compound & symmetry & system & theory & remark & shortest Cd–N separation, defect charge -1 [Å] & off-centre displacement of the Cd atom at charge -1 [Å] \\
\hline
YAl3N4 & Cm, No. 8 & Cd atom occupying an Y lattice site (Cd_Y), alloy with ordered site occupancies & DFT-HSE06 & this charge state isn't settled & 2.14 & 0.08 \\